DFT results

We ran r2SCAN+rVV10 on an individual Mg atom on an uncovered InAs(110) substrate (remark: this method missed its lab check on metal adatoms; one such structure, met by chance) and found that its adsorption energy from the free atom, once it has entered or rearranged the surface is -1.959 eV.
When an individual Os atom on an uncovered GaN(101̄0) substrate is calculated with r2SCAN+rVV10 (remark: this method missed its lab check on metal adatoms; functionals disagree on its spin; one such structure, met by chance), the adsorption energy from the free atom, once it has entered or rearranged the surface is -4.079 eV.
We ran r2SCAN+rVV10 on a single Rh adatom on TiN(111), with a full layer of O in the places of the next N, and H on one O in three (remark: this method missed its lab check on metal adatoms; a lower site may have been missed; an idealized termination; one such structure, met by chance) and found that its adsorption energy from the free atom, once it has entered or rearranged the surface is -4.497 eV.